First-principles data

Calculations on monoclinic tungsten(VI) oxide (P2₁/c) (+2% equibiaxial strain in (001)) with HSE06@PBE yield a computed band gap of 2.9 eV. Experiment gives WO3 (P21/c) a band gap of 2.6 eV (n-type). Calculations on MoWAl₂N₄ (P3m1) (under uniaxial strain of +1.5% in the [0001] direction, other dimensions fixed) with PBE yield a computed band gap of 0.0 eV. Calculations on Zn₂GaAl₃O₈ (R3̄m) with r2SCAN+D4 yield a computed band gap of 4.4 eV. With HSE06, we obtain for Sc₂Zn₃Sb₄ (P4̄3m) (pressure: 1 GPa) a computed band gap of 1.2 eV. With HSE06+D3(BJ), we obtain for B1 aluminum nitride a computed band gap of 6.0 eV. Experimentally, AlN (P63mc) has a band gap of 6.28 eV. With HSE06@PBE, we obtain for ordered Zn₀.₂₅Cd₀.₇₅S (Cm) ([001] axis strained uniaxially by +3%) a computed band gap of 2.2 eV. With HSE06, we obtain for HfZrSe4 (I-4m2) (at 3 GPa) a computed band gap of 0.2 eV. With PBE0@PBE, we obtain for HfGeO₄ (hafnium germanate) (Cmmm) a computed band gap of 4.2 eV. With GLLB-SC, we obtain for InSbSe₂Te (R3m) (-1% equibiaxial strain in (0001)) a computed band gap of 0.3 eV. Calculations on Pb2SiSe4 (P21/c) (+2% uniaxial strain along [001]) with r²SCAN yield a computed band gap of 2.1 eV. With PBE0@PBE, we obtain for NaMgSb (P4/nmm) (-2.4% equibiaxial strain in (001)) a computed band gap of 2.2 eV. Calculations on Si₃GeP₄SeO (P1) with PBEsol0 yield a computed band gap of 2.1 eV. With PBE, we obtain for a sheet of Ge2BiSb3Te8 (+1.5% biaxial strain in its plane) a computed band gap of 0.2 eV. With HSE06@PBE, we obtain for InBNP (P6̄m2) (pressure: 1 GPa) a computed band gap of 1.3 eV. With GW (G0W0 from LDA), we obtain for ordered Ge₀.₅Si₀.₅O₂ (Cmmm) (+1.6% equibiaxial strain in (001)) a computed band gap of 5.2 eV. With PBE, we obtain for CoCuSnBi (P3m1) a computed band gap of 0.0 eV.